LAK on r²SCAN geometries run on amorphous In-Ga-Zn oxide (In:Ga:Zn = 1:4:1), O atom (bonded to 2 In, 1 Ga and 1 Zn; 2.81 Å from the defect) at interstitial H (charge +1; as a hydroxyl; nearest metals Ga at 2.4 Å, Zn at 2.5 Å, In at 2.6 Å, In at 2.8 Å and Zn at 3.4 Å) (remark: such values missed their lab check; a learned potential made the glass) finished: ¹⁷O quadrupolar coupling constant C_Q = 3.66 MHz
r²SCAN with semicore states run on amorphous In-Ga-Zn-O (In:Ga:Zn = 4:1:1), In atom (bonded to 5 O at 2.10 to 2.18 Å), defect-free, quenched sample 5 (remark: such values missed their lab check, which had only other elements; a learned potential made the glass) finished: indium-115 quadrupolar coupling C_Q = -187 MHz
PBEsol on r²SCAN geometries run on V₂N in P3̄1m, iron incorporated on the nitrogen sublattice, the lowest of the inequivalent sites (remark: not checked against measurements) finished: solution energy of Fe relative to bulk Fe and N₂ = 5.65 eV
r²SCAN+rVV10 run on one sulfur atom on suspended defect-free monolayer 1H-WSe₂ (remark: r2SCAN+rVV10 missed the one such barrier measured; bonds of the sheet break open; the guest pulls one of the sheet's atoms from its place; a trap on the path costs more to leave; the atom probably desorbs more easily than it passes) finished: energy barrier for passing through the sheet from the landing site = 4.03 eV
optB88-vdW//rev-vdW-DF2 run on reaction Si₂Cl₆* → 2 SiCl₃* on Ni/Si-terminated NiSi(111) precovered with 2.6 PF₃ per nm², 1.16 nm² cell (remark: the same calculation in rev-vdW-DF2 missed its lab check on clean surfaces' barriers; only an estimate, as no saddle converged; further bonds break past the saddle) finished: activation energy from the adsorbed reactant = 1.35 eV, saddle-point energy with respect to the gaseous reactant = 0.67 eV
r²SCAN+rVV10 run on bare Ir(111) surface, gain peak (mostly the C-C stretch of CH bonded to two C and Ru) in the infrared difference spectrum (after less before, reacting groups only, field normal to the surface, 20 cm-1 line width) of the step RuCp2 → Ru(C5H5)* + C5H5*, 1.0 nm² cell (remark: not checked against measurements; the product may have lower forms) finished: height-matched single-line IR intensity gained per simulation cell = 5.1 km/mol
r²SCAN-D4/SMD//B3LYP-D4 with no outer waters run on aqueous conversion of [WO2(H3SiO4)2(OH)]⁻ (distorted trigonal bipyramidal, singlet, ligand bound by 2 O, protonated at O ×6) to [WO2(H3SiO4)2(OH)(H2O)]⁻ (octahedral, singlet, ligand bound by 2 O, protonated at O ×6), balanced by liquid water; ligand, in any protonation state: silicate (remark: not checked against measurements) finished: standard Gibbs energy change at 25 °C = 8.9 kJ/mol
r2SCAN run on amorphous InGaZnO4 of low density (5.24 g/cm³), O atom (bonded to 1 In, 1 Ga and 1 Zn; 2.25 Å from the defect) at interstitial H (charge +1; as a hydroxyl; nearest metals Ga at 2.4 Å, In at 2.6 Å, Zn at 2.7 Å, Ga at 2.9 Å and Zn at 3.4 Å) (remark: not checked against measurements; a learned potential made the glass; without the cell's charged background, about 0.2 eV higher per unit of positive charge; with the core hole its sign may differ) finished: initial-state O 1s core-level binding energy shift relative to the O average in the defect-free film = 0.24 eV, initial-state O 1s core-level binding energy shift relative to the same atom in the defect-free structure = 0.41 eV
HSE06 run on Al₇BN₈ in Cm, manganese incorporated on the aluminum sublattice, an ordered alloy, on the 4b site with 4 N neighbours at a mean 1.90 Å (remark: this method missed its lab check) finished: highest stable defect charge state = 2 e
PBEsol + Kubo-Greenwood run on TiSi₂ in Fddd, randomly distributed Co_Ti substitutional defects, 2.9 per 100 lattice sites, or 9% of the Ti sites, atoms at rest, averaged over directions finished: residual resistivity ρ_0 = 115 uOhm cm, ratio of residual resistivity ρ_0 to defect content = 40 μΩ cm per % of sites
HSE06 (partly with r²SCAN force constants) + T-matrix and Boltzmann transport run on wurtzite AlN in P6₃mc, titanium incorporated on the aluminum sublattice, charge -1, 2 unpaired electrons, no free-carrier scattering, 1e20 defects/cm³ (remark: the same calculation in r2SCAN missed its lab check on dopants that give free carriers; the defect's scattering is probably a little low; leaves out scattering by the defect's spin or reorientation) finished: average inverse relaxation time for phonon-defect scattering at 2 THz (force-constant change ΔK only) = 0.70 ns⁻¹, average inverse relaxation time for phonon-defect scattering at 3 THz (force-constant change ΔK only) = 5.8 ns⁻¹, average inverse relaxation time for phonon-defect scattering at 4 THz (force-constant change ΔK only) = 100 ns⁻¹, average inverse relaxation time for phonon-defect scattering at 6 THz (force-constant change ΔK only) = 110 ns⁻¹, average inverse relaxation time for phonon-defect scattering at 8 THz (force-constant change ΔK only) = 91 ns⁻¹, average inverse relaxation time for phonon-defect scattering at 12 THz (force-constant change ΔK only) = 70 ns⁻¹
r²SCAN molecular dynamics run on Cl/Si(100)-(2×1) (two Cl per dimer, one on each atom), one impact of a neutral 50 eV Ar atom, incident at 55° from the normal, on a line that passes 0.91 Å from Cl 1.9 Å above the top and 1.65 Å from Si 1.2 Å below the top, slab at 0 K, depths below the host's highest atom, negative above it (remark: one trajectory, not a mean) finished: E_k(projectile) at t = 0.8 fs = 50.02 eV, E_k(projectile) at t = 5 fs = 50.03 eV, E_k(projectile) at t = 9.2 fs = 50.04 eV, E_k(projectile) at t = 13.4 fs = 50.04 eV, E_k(projectile) at t = 17.6 fs = 50.07 eV, E_k(projectile) at t = 21.7 fs = 50.01 eV
PBEsol at r²SCAN's lattice run on zircon (ZrSiO₄), hydrogen interstitial defect adjacent to phosphorus incorporated on the silicon sublattice, charge -2, C1 symmetry, local vibrational mode: the highest of 2, mainly a stretch of P-H (remark: the structure may be metastable in r2SCAN) finished: ω_harm = 2400 1/cm
PBEsol run on Co in Fm3̄m, in tension along [110], other stresses relaxed (remark: past the first instability in PBEsol) finished: volume strain ε_V in tension at ε = 6.2% = 2.3 %, volume strain ε_V in tension at ε = 7.5% = 2.6 %, volume strain ε_V in tension at ε = 8.6% = 2.7 %, volume strain ε_V in tension at ε = 10% = 2.9 %, volume strain ε_V in tension at ε = 12.5% = 2.6 %
PBEsol (partly with r²SCAN force constants) + T-matrix run on α-GaN, chromium incorporated on the gallium sublattice, neutral, 3 unpaired electrons (remark: not checked against measurements; leaves out scattering by the defect's spin or reorientation; from a small supercell, whose images affect the defect strongly; the force constants are rough; sensitive to a small gap between the defect's levels) finished: first (lowest) phonon-scattering resonance frequency, from phase shifts, whether sharp or broad = 3.1 THz
transition-state theory on HSE06-D3(BJ)//r²SCAN+rVV10 run on (101̄0) surface of β-Si₃N₄ terminated by NH₂ (4.5 nm⁻²) and NH (4.5 nm⁻²), etch step (*N)3Si(NH2) + HF(g) → (*N)2SiF(NH2) + *NH (HF breaking the Si-N back bond), 1.32 nm² cell (remark: r2SCAN+rVV10 missed its lab check on barriers; a higher saddle may lie on the way) finished: log10 of the reaction rate per free site in s⁻¹ from the gas phase at 1 Torr and 250 °C = -7.3, log10 of the reaction rate per free site in s⁻¹ from the gas phase at 1 Torr and 600 °C = -3.3, log10 k (k in s⁻¹, reaction from the adsorbed state, 25 °C) = -18.2, log10 k (k in s⁻¹, reaction from the adsorbed state, 250 °C) = -4.9, log10 k (k in s⁻¹, reaction from the adsorbed state, 600 °C) = 2.2
PBEsol ΔSCF on r²SCAN+rVV10 geometries run on hydroxylated (0001) slab of hexagonal La₂O₃ (OH coverage: 10.0 nm⁻²), C atom (bonded to 3 H and C) of intact adsorbed acetic acid, coverage 0.83 per nm² (remark: not checked against measurements; one of several forms of this termination; the surface is metastable, as it has a lower form; at best metastable, as a reacted form is lower; a bond of the surface opens; a little less sure, as it converged slowly) finished: C 1s binding energy shift relative to C bonded to 3 H and C in gas-phase AcOH = -2.64 eV
RPBE run on Si vacancy on the Si termination of C40-phase NbSi₂(101̄1), top atoms shifted to the lowest form found in the cut's own cell (remark: the same calculation in r2SCAN missed its lab check on pure metals' adatoms; its lowest form is 2 × Si vacancy plus Si adatom; a lower path may exist; this form of the face wouldn't be stable in equilibrium) finished: transition-state energy above the lowest-lying metastable state on the migration path across [010] = 1.00 eV, relative saddle energy (path ⊥ [010], unreconstructed defect taken as zero) = 1.01 eV
LAK on r²SCAN geometries run on a-In₂O₃, In atom (bonded to 4 O; 3.39 Å from the defect) at an O vacancy holding two H (charge +2; as one H on metal and a hydroxyl; the missing O was bonded to 4 In; nearest metals In at 2.1 Å, In at 2.1 Å, In at 2.4 Å, In at 2.6 Å and In at 3.5 Å) (remark: such values missed their lab check, which had only other elements; a learned potential made the glass; the sign means little, as η is near 1) finished: indium-115 quadrupolar coupling C_Q = 277 MHz
r²SCAN with semicore states run on amorphous InZnO_x (In/Zn = 2/1), Zn atom (bonded to 4 O at 1.93 to 2.09 Å), defect-free, quenched sample 5 (remark: such values missed their lab check; a learned potential made the glass) finished: ⁶⁷Zn NMR quadrupolar coupling parameter C_Q = 30.3 MHz
r2SCAN run on HfO₂:In (Pca2₁, 6.25% cation-site substitution, 1.56% of O sites vacant for charge balance), (001) film at 0% biaxial strain, one quasi-random Hf30In2O63 cell, uniform polarization reversal with the polar and spacer layers swapping roles (remark: not checked against measurements) finished: energy difference between the reversed and initial states at fixed dopant positions = 7.6 meV per formula unit, spontaneous polarization P_s (half the switched charge along c) = 48.6 μC/cm2
r2SCAN run on Cl_Cu substitutional defect at the (112) symmetric [11̄0]-tilt grain boundary in θ-CuAl₂, substituting for Cu 0.5 Å from the boundary plane, one solute atom per 0.83 nm² (remark: not checked against measurements; the solute relaxes over 1 Å off that site) finished: segregation energy from its most stable form, off the lattice sites beside an empty Cu site, in bulk CuAl2 (negative if bound) = -1.48 eV
r2SCAN run on ZrC in Fm3̄m, neutral vacant zirconium site (remark: not checked against measurements; a lower resting form isn't counted; the vacancy reconstructs) finished: formation energy relative to bulk Zr = 8.25 eV
r²SCAN-D4/SMD//B3LYP-D4 run on the aqueous cleavage of the Ge-O bond of Ge(OH)3-OSiH3 (a cluster model of SiGe's oxide) by water, 1 further explicit water, in pure water, an alternative to the lowest path found, associative path (remark: this method missed its lab check) finished: Gibbs free energy barrier at 25 °C (largest rise from the reactants or any preceding minimum) = 62.7 kJ/mol